polar o-Hf$_{0.5}$Zr$_{0.5}$O$_{2}$ co-doped on the cation sublattice with Sc (12.5%) and Mo (6.25%), σ = 0, single SQS configuration, Hf$_{13}$Zr$_{13}$Sc$_{4}$Mo$_{2}$O$_{64}$ / HSE06 (remark: not checked against measurements) / mean optical permittivity 4.64
tetragonal HfO$_{2}$ (P42/nmc) with anion-sublattice substitution of 3.12% N and 3.12% H, relaxed lattice, Hf$_{32}$O$_{60}$N$_{2}$H$_{2}$ simulation cell / LDA (remark: not checked against measurements) / mean optical permittivity 5.39
t-phase Hf$_{0.5}$Zr$_{0.5}$O$_{2}$ (space group P42/nmc) with 6.25 cation% Sr and 6.25 cation% W, σ = 0, single SQS configuration, Hf$_{14}$Zr$_{14}$Sr$_{2}$W$_{2}$O$_{64}$ / PBEsol (remark: not checked against measurements; the tetragonal cell is distorted, and is tetragonal only on average) / mean optical permittivity 5.35
(La, Mo) co-doped monoclinic HfO$_{2}$ (P21/c) with 12.5% La and 6.25% Mo on the cation sites, σ = 0, single SQS configuration, Hf$_{26}$La$_{4}$Mo$_{2}$O$_{64}$ / LDA (remark: not checked against measurements; the monoclinic phase is strongly distorted) / mean optical permittivity 5.25
tetragonal Hf$_{0.5}$Zr$_{0.5}$O$_{2}$ (P42/nmc) with anion-sublattice substitution of 3.12% N and 3.12% F, σ = 0, single SQS configuration, Hf$_{16}$Zr$_{16}$O$_{60}$N$_{2}$F$_{2}$ / r2SCAN (remark: not checked against measurements; the tetragonal cell is distorted, and is tetragonal only on average) / mean optical permittivity 4.89
polar o-HfO$_{2}$ co-doped on the cation sublattice with La (6.25%) and W (3.12%), σ = 0, single SQS configuration, Hf$_{29}$La$_{2}$WO$_{64}$ / PBEsol (remark: not checked against measurements) / mean optical permittivity 5.22
Ca-doped monoclinic Hf$_{0.25}$Zr$_{0.75}$O$_{2}$ (P21/c) with Ca on 6.25% of cation sites and charge-compensating vacancies on 3.12% of O sites, σ = 0, single SQS configuration, Zr$_{23}$Hf$_{7}$Ca$_{2}$O$_{62}$ / r2SCAN+rVV10 (remark: not checked against measurements) / mean optical permittivity 4.68
P42/nmc-phase Hf$_{0.25}$Zr$_{0.75}$O$_{2}$ whose cation sites are 3.12% Ba and whose O sites are 1.56% vacant, the vacancies compensating the dopant, σ = 0, single SQS configuration, Zr$_{24}$Hf$_{7}$BaO$_{63}$ / PBEsol (remark: not checked against measurements; the tetragonal cell is distorted, and is tetragonal only on average) / mean optical permittivity 5.44
tetragonal (P42/nmc) ZrO2 with Sc on 6.25% of the cation sites and W on 3.12% of the cation sites, stress-free, one quasi-random Zr29Sc2WO64 cell / LDA (remark: not checked against measurements; the cell is held, and may deform if free) / mean optical permittivity 5.62
P42/nmc-phase Hf$_{0.25}$Zr$_{0.75}$O$_{2}$ whose cation sites are 6.25% Al and whose O sites are 1.56% vacant, the vacancies compensating the dopant, σ = 0, single SQS configuration, Zr$_{23}$Hf$_{7}$Al$_{2}$O$_{63}$ / r2SCAN+rVV10 (remark: not checked against measurements; the cell is held, and may deform if free) / mean optical permittivity 4.90
tetragonal (P42/nmc) phase of HfO$_{2}$ with cation-site Y on 3.12% of cation sites and anion-site H on 1.56% of anion sites, σ = 0, single SQS configuration, Hf$_{31}$YO$_{63}$H / LDA (remark: not checked against measurements) / mean optical permittivity 5.21
tetragonal (P42/nmc) phase of ZrO$_{2}$ with cation-site Sc on 3.12% of cation sites and anion-site H on 1.56% of anion sites, σ = 0, single SQS configuration, Zr$_{31}$ScO$_{63}$H / r2SCAN+rVV10 (remark: not checked against measurements) / mean optical permittivity 5.11
monoclinic (P21/c) Hf0.5Zr0.5O2 with Sr on 3.12% of the cation sites and W on 3.12% of the cation sites, stress-free, one quasi-random Hf15Zr15SrWO64 cell / r2SCAN+rVV10 (remark: not checked against measurements) / mean optical permittivity 4.80
(Ba, W) co-doped monoclinic HfO$_{2}$ (P21/c) with 3.12% Ba and 3.12% W on the cation sites, σ = 0, single SQS configuration, Hf$_{30}$BaWO$_{64}$ / HSE06 (remark: not checked against measurements) / mean optical permittivity 4.32
P42/nmc-phase Hf$_{0.5}$Zr$_{0.5}$O$_{2}$ whose cation sites are 18.8% Ho and whose O sites are 4.69% vacant, the vacancies compensating the dopant, σ = 0, single SQS configuration, Hf$_{13}$Zr$_{13}$Ho$_{6}$O$_{61}$ / r2SCAN+rVV10 (remark: not checked against measurements; the tetragonal cell is distorted, and is tetragonal only on average; nearer to cubic than to tetragonal) / mean optical permittivity 4.75
t-phase HfO$_{2}$ (space group P42/nmc) with 3.12 cation% Mg and 6.25 cation% Ta, σ = 0, single SQS configuration, Hf$_{29}$Ta$_{2}$MgO$_{64}$ / PBEsol (remark: not checked against measurements; the tetragonal cell is distorted, and is tetragonal only on average; the cell is held, and may deform if free) / mean optical permittivity 5.17
polar o-HfO$_{2}$ co-doped on the cation sublattice with Mg (3.12%) and W (3.12%), σ = 0, single SQS configuration, Hf$_{30}$MgWO$_{64}$ / r2SCAN (remark: not checked against measurements) / mean optical permittivity 4.75
polar orthorhombic (Pca21) HfO2 with Ca on 3.12% of the cation sites and W on 3.12% of the cation sites, stress-free, one quasi-random Hf30CaWO64 cell / LDA (remark: not checked against measurements) / mean optical permittivity 5.23
monoclinic ZrO$_{2}$ of space group P21/c doped with Y at a 3.12% cation-site fraction and H at a 1.56% anion-site fraction, σ = 0, single SQS configuration, Zr$_{31}$YO$_{63}$H / r2SCAN+rVV10 (remark: not checked against measurements) / mean optical permittivity 4.86